formula; symmetry; system; functional; remark; surface energy γ [J/m2]
Mn-Fe-Ni compound Mn4FeNi5; P4/mmm; (110) slab, thickness t = 7.7 Å; hybrid DFT (HSE06); doubtful: it includes the strain energy of another functional's geometry; 1.8
TaCoNiSi3; R3m; (11-20) surface, 9.6 Å film; HSE12s; doubtful: it includes the strain energy of another functional's geometry; 2.1
PdAuIn4; P4/mmm; (101) surface, 3.7 Å film; PET-OMat-S (machine-learned potential); -; 0.5
Ca-Al-Sn compound Ca4AlSn3; I4/mcm; (101) slab, thickness t = 10.6 Å; hybrid DFT (HSE06); doubtful: it includes the strain energy of another functional's geometry; 0.8